At the harmonic transition-state theory on r2SCAN+rVV10//rev-vdW-DF2 level, the reaction HI* → H* + I* on Ir(111) precovered with 1.9 (Cp) per nm² (cell cross-section 1.61 nm^2) (remark: the same calculation in rev-vdW-DF2 missed its lab check on clean surfaces' barriers; the layer has a lower arrangement that the search missed; counts from the reactant's rearranged layer; the top may be too high, as its layer is in a higher form than the reactant's; any barrier to entering the layer is left out; the saddle is mainly another motion than the bond's breaking) shows a log10 of the reaction probability per collision from the gas (300 °C, if the layer doesn't block it) of 0.0.

According to harmonic transition-state theory on RPBE//rev-vdW-DF2, the loss of one O atom from adsorbed MoO2Br2 to the Mo(110) surface, leaving MoOBr2* and O*, at a CO precoverage of 10.7 per nm² (cell cross-section 1.12 nm^2) (remark: the saddle has no imaginary mode on a rigid slab; any barrier to entering the layer is left out; may be too fast, as any rise to the separated fragments isn't counted; further bonds break past the saddle) has a log10 of the reaction probability per collision from the gas (300 °C, if the layer doesn't block it) of -31.1.